- Si(100)-(2×1) with one F on each dimer atom and adsorbed BCl₃, undissociated, 0.85 molecules/nm²: ωB97M-V//r2SCAN+rVV10 (remark: not checked against measurements; at best metastable, as a reacted form is lower in r2SCAN+rVV10) electronic adsorption energy ΔE_ads, exothermic negative -0.30 eV